Calculated properties

Calculations on the (110) surface of LuCrO4 (I41/amd) (9.9 Å film) with GGA-PBEsol yield a surface energy of 0.79 J/m².